First-principles data

According to transition-state theory on r2SCAN+rVV10, the reaction Si-H* + Ru(tmm)(CO)3 → Si-Ru(CO)3(tmm·H)* (Ru(tmm)(CO)3 = tricarbonyl(trimethylenemethane)ruthenium) on SiO2(101) in the α-cristobalite phase functionalized with Si-H groups at 4.9 nm⁻² (1.63 nm² cell, gas at 10 Pa) (remark: this method missed its lab check on sticking probabilities; with estimated vibrations) has a lg(r_net / s⁻¹) per site, competing pathways excluded, T = 150 °C of -25.3, a lg(r_net / s⁻¹) per site, competing pathways excluded, T = 250 °C of -20.3, a lg(r_net / s⁻¹) per site, competing pathways excluded, T = 350 °C of -16.9 and a lg(r_net / s⁻¹) per site, competing pathways excluded, T = 450 °C of -14.4.
According to transition-state theory on r2SCAN+rVV10, the reaction N-H* + HfCl4 → N-HfCl3* + HCl at a full inhibitor layer of butanal (bound by butanal → C4H8O*; 0.9 per nm²) on amorphous Si3N4 surface with 4.3 NH2 nm⁻² and 4.3 NH nm⁻² (1.16 nm² cell, gas at 10 Pa) (remark: not checked against measurements; from a constrained structure, not a true saddle; its edge-sharing tetrahedra may be unusually reactive; one patch of a glass that a learned potential made; the slab has a lower form; with estimated vibrations) has a lg(r_net / s⁻¹) per site, competing pathways excluded, T = 150 °C of 3.5, a lg(r_net / s⁻¹) per site, competing pathways excluded, T = 250 °C of 4.1 and a lg(r_net / s⁻¹) per site, competing pathways excluded, T = 350 °C of 4.1.
According to transition-state theory on rev-vdW-DF2//r2SCAN+rVV10, the reaction Ru(EtCp)2 → C14H17Ru* + H* (by C-H scission; Ru(EtCp)2 = bis(ethylcyclopentadienyl)ruthenium) at a full inhibitor layer of hexafluoroacetylacetone (enol) (bound by Hhfac → C5HO2F6* + ½ H2; 2.5 per nm²) on pristine Ru(0001) (1.57 nm² cell, gas at 10 Pa) (remark: not checked against measurements; assumes that the H is carried off; the inhibitors move aside, over an unknown barrier; with estimated vibrations) has a lg(r_net / s⁻¹) per site, competing pathways excluded, T = 150 °C of -3.7, a lg(r_net / s⁻¹) per site, competing pathways excluded, T = 250 °C of -3.4 and a lg(r_net / s⁻¹) per site, competing pathways excluded, T = 350 °C of -3.0.
At the transition-state theory on rev-vdW-DF2//r2SCAN+rVV10 level, the reaction MoOCl4 → MoOCl3* + Cl* on pristine amorphous HfO2 (1.19 nm² cell, gas at 10 Pa) (remark: this method missed its lab check on sticking probabilities; an upper limit; no saddle was found; one patch of a glass that a learned potential made; other bonds change too; the adsorbed molecule has a nearly broken bond) shows a lg(r_net / s⁻¹) per site, competing pathways excluded, T = 150 °C of 4.2, a lg(r_net / s⁻¹) per site, competing pathways excluded, T = 250 °C of 4.2, a lg(r_net / s⁻¹) per site, competing pathways excluded, T = 350 °C of 4.1 and a lg(r_net / s⁻¹) per site, competing pathways excluded, T = 450 °C of 4.1.